SiP4SeCl2 [#14] was studied in r²SCAN with independent particles and HSE06's gap, at long wavelengths, where its static birefringence Δn (IPA) equals 0.516 and its n(0) (IPA) equals 2.42.
MnFe2CrO6 [P1] was studied in r²SCAN+U with independent particles and r²SCAN+U's gap, at long wavelengths, where its static birefringence Δn (IPA) equals 0.114 and its n(0) (IPA) equals 2.70.
Hg2SnS2Br2 [#14] was studied in r²SCAN+rVV10 with independent particles and HSE06's gap, at long wavelengths, where its static birefringence Δn (IPA) equals 0.071 and its n(0) (IPA) equals 2.48.
Within r²SCAN+rVV10 with independent particles and HSE06's gap, at long wavelengths, NaDyS2 [R-3m] is found to have a static birefringence Δn (IPA) of 0.112 and a n(0) (IPA) of 2.22.